{"formula": "Ti5Ta3N4", "sg": "P4mm, #99", "case": "carbon-on-nitrogen substitution (site 4 of 4), substituted fraction x = 1/16", "xc": "r2SCAN", "remark": "doubtful: the cells may differ in a second way, such as a distortion that only some of them made, so their differences needn't come from the stated change", "energy of substitution [eV]": 1.30}
{"formula": "Fe5As", "sg": "Cmmm, #65", "xc": "PBEsol", "volume [Å³/atom]": 11.2}